HSE06 hybrid DFT predicts that BiScMoO<sub>6</sub>(10-12) in P-31c (terminated by 2 O, with O beneath, from the bulk band edges) has an E<sub>vac</sub> − E<sub>CBM</sub> of 5.07 eV.
r2SCAN with HSE06 band edges predicts that Ba<sub>4</sub>TiN<sub>4</sub> in P-1 has a Fermi-level limit for hole doping measured upward from the top of the valence band of 0.38 eV.
r2SCAN meta-GGA predicts that ScTa<sub>4</sub>C<sub>4</sub>(310) in I4/m (Ta-terminated, with ScTa<sub>2</sub>C<sub>4</sub> beneath) has a surface energy σ of 2.08 J/m2.
r2SCAN meta-GGA predicts that Y<sub>4</sub>In<sub>2</sub>O(101) in I4/mmm (YO-terminated, with Y beneath and, on the other side, Y-terminated, with In beneath) has a γ<sub>avg</sub> of 1.16 J/m2 and a mean tensile surface stress τ (in-plane average) of 0.5 N/m.
r2SCAN with HSE06 band edges gives antisite indium on the bismuth sublattice in Bi<sub>3</sub>In<sub>5</sub>S<sub>12</sub> in C2/m (site multiplicity 4, Wyckoff letter i, coordinates 0.45, 0, 0.29) (remark: further charges may be stable) a ZPL position for hole capture by a center of charge -2 of 1.66 eV, a Franck–Condon relaxation energy on hole trapping by the -2 charge state of 0.44 eV, an avg. phonon energy (h⁺ capture at q = -2) of 22 meV, a Huang–Rhys factor S (lower bound, hole capture, q = -2) of 19.8, a classical hole capture barrier (q = -2) of 0.86 eV and a peak photon energy emitted if hole capture by the -2 charge state is radiative of 1.23 eV.
HSE06 hybrid DFT predicts that the (110) surface of MgAlF5 in Immm (ending in half a plane of F over F and MgAlF2, from the bulk band edges) has an E<sub>vac</sub> − E<sub>CBM</sub> of 1.91 eV.
r2SCAN+rVV10 gives trizinc dicitrate dihydrate (C<sub>12</sub>H<sub>14</sub>O<sub>16</sub>Zn<sub>3</sub>) in P-1 a layer thickness between outermost atomic planes of 7.56 Å, a layer-to-layer distance in the crystal of 6.87 Å and a d<sub>min</sub> (interlayer, atom to atom) of 2.27 Å.
r2SCAN meta-GGA predicts that a neutral tantalum monovacancy in Ba<sub>3</sub>Ta<sub>4</sub>O<sub>12</sub> in Im-3m (Ta-rich) has an E<sub>form</sub> of 2.26 eV.
r2SCAN meta-GGA predicts that a neutral gold monovacancy in SrMg<sub>2</sub>Au in Cmcm (Au-rich) has a formation energy before geometry optimization of 2.37 eV.
r2SCAN with HSE06 band edges predicts that Ge on Sn's site in Nb2NiRuSn2 in I-42d (in the growth that favours it most) has a defect formation energy with E<sub>F</sub> halfway between the VBM and CBM of 0.42 eV.
r2SCAN+rVV10 with HSE06 band edges gives a substitutional lithium impurity at the mercury site in Hg<sub>2</sub>BeTe<sub>3</sub> in Cmc2<sub>1</sub> an acceptor level (-/0) above E<sub>v</sub> of 0.02 eV and an acceptor level (-/0) below E<sub>c</sub> of 1.20 eV.
r2SCAN+rVV10 gives ordered In<sub>0.75</sub>Ga<sub>0.25</sub>Sb(101) in I-42m (Sb-terminated, with In beneath, from the bulk band edges) an E<sub>vac</sub> − E<sub>CBM</sub> of 4.42 eV.
r2SCAN+rVV10 gives paired Ba-on-Cd and Cd-on-Ba antisites in BaCd<sub>2</sub>P<sub>2</sub> in P-3m1 (charge: 0) a total energy change on exchanging the positions of two nearby atoms of 3.40 eV.
r2SCAN meta-GGA gives Au<sub>2</sub>NbVS<sub>4</sub>(10-10) in P-6m2 (Nb-terminated, with Au<sub>2</sub>S<sub>4</sub> beneath) a workfunction of 4.55 eV.
PBE0 predicts that a substitutional silicon impurity at the hafnium site adjacent to a substitutional indium impurity at the hafnium site in m-hafnium(IV) oxide (remark: some electrons of In_Hf–Si_Hf(-2) may be the host's own; some electrons of In_Hf–Si_Hf(-3) may be the host's own) has a triple acceptor level (3-/2-) above E<sub>v</sub> of 5.69 eV.
HSE06 hybrid DFT gives hydrogen in an interstitial position in La<sub>3</sub>CuSiS<sub>7</sub> in P6<sub>3</sub> a transition level (-/+) above E<sub>v</sub> of 1.54 eV and a transition level (-/+) below E<sub>c</sub> of 1.13 eV.